Computed values

## (11$\bar{2}$0) SnHgS$_{2}$ surface (space group P$\bar{3}$m1), 3.6 Å film
HSE06 results
conduction band minimum below the vacuum level: 3.26 eV

## (010) Pb$_{2}$CdSe$_{2}$Te surface (space group Immm), 6.1 Å film
r2SCAN results
conduction band minimum below the vacuum level: 3.68 eV